First-principles data

zinc-blende indium phosphide, interstitial arsenic (As_i), uncharged, spin magnetic moment 1 μ_B; r2SCAN meta-GGA (remark: its structure depends on the supercell's size); distance between As and its nearest In neighbour 2.61 Å; k_stretch(As–In) for the nearest In 6.4 eV/Å²; arsenic–indium separation for the 2nd through 4th closest neighboring indium atoms 2.64 Å; bond-stretching force constant between arsenic and each of its 2nd to 4th closest indium atoms 5.6 eV/Å²